DSH predicts that chalcostibite CuSbS2 (space group Pnma) has a calculated band-gap energy of 1.77 eV. Measurements on CuSbS2 (Pnma) find a band gap of 1.5 eV (direct, p-type).
r²SCAN0+SOC gives MgS3Sr2 (space group P-3m1, No. 164) a calculated band-gap energy of 4.39 eV.
RS-DDH gives rubidium hexachlorotitanate(IV) (Rb2TiCl6) (space group P-3m1, No. 164) a calculated band-gap energy of 4.68 eV.
vdW-DF3-opt1 predicts that Cs2NaNbSe4 (space group I-42m, No. 121) has a calculated band-gap energy of 1.71 eV.
GW (G0W0 from HSE06) gives zinc-blende BeSe (space group F-43m) (+2.4% biaxial strain in the (111) plane, other dimensions held) a calculated band-gap energy of 4.15 eV. When unstrained BeSe (F-43m) is measured, the band gap is 4.2 eV.
LDA predicts that barium metastannate (BaSnO3) (space group Cmcm, No. 63) has a calculated band-gap energy of 2.11 eV. Experiment gives BaSnO3 (perovskite, Pm-3m) a band gap of 3.1 eV.
LDA predicts that CaCdSn (space group P6_3mc, No. 186) (using the SrCdSn cell parameters) has a calculated band-gap energy of 0.00 eV.
SCAN0 predicts that CN4Si2 (space group Aea2, No. 41) has a calculated band-gap energy of 6.88 eV.
LDA gives AgCl6Cs2Sc (space group Fm-3m, No. 225) a calculated band-gap energy of 3.14 eV.
AM05 gives As2BGa (space group R3m, No. 160) a calculated band-gap energy of 0.32 eV.
HSE06 predicts that ScRhAu2 (space group P4/mmm) (-1.5% uniaxial strain along [110]) has a calculated band-gap energy of 0.00 eV.
HSE06 gives Si6TaV2 (space group C222, No. 21) (using the TaNb2Si6 cell parameters) a calculated band-gap energy of 0.00 eV.
HSE06+D3 predicts that InSeI (space group C2/m) has a calculated band-gap energy of 2.24 eV.
HSE06 gives Cu2NiP4PtSr4 (space group Imm2, No. 44) (biaxially strained by -2% in the (001) plane) a calculated band-gap energy of 0.00 eV.
HSE06 gives CdPbS2 (space group Pmn2_1, No. 31) (under 1 GPa pressure) a calculated band-gap energy of 0.93 eV.
HSE06+D3(BJ) gives 2H-tungsten(IV) sulfide (space group P6_3/mmc, No. 194) (uniaxially strained by +0.75% along [11-20]) a calculated band-gap energy of 1.55 eV. Experimentally, unstrained WS2 (P63/mmc) has a band gap of 1.35 eV (indirect, bulk).